Simulation summary

| compound | symmetry | system | theory | remark | result |
|---|---|---|---|---|---|
| C | Fd-3m | Pd_C defect, charge -2, spin 1, about C3v symmetry, nucleus: C with 4 C at 1.47 to 1.56 Å, 2.66 Å from the atom with the most spin, mean of 3 alike | r2SCAN on HSE06 geometries | in a test radical the isotropic part was over 25% off the all-electron value | isotropic ¹³C hyperfine coupling a -5.97 MHz; axial ¹³C hyperfine coupling b (A∥ = a + 2b) 0.49 MHz |
| 3C-SiC | F-43m | Pt_Si defect, 3C polytype, charge -1, spin 3/2, about Td symmetry, nucleus: C with 4 Si at 1.87 to 1.90 Å, 4.77 Å from the atom with the most spin, mean of 12 alike | PBEsol on HSE06 geometries | - | isotropic ¹³C hyperfine coupling a 8.07 MHz; axial ¹³C hyperfine coupling b (A∥ = a + 2b) 0.85 MHz; net spin on the atom (in its Voronoi cell) 0.026 electrons |